HfTi5C4 [P3m1] / r2SCAN+D3(BJ)-ATM / volume per atom: 12.6 Å³/atom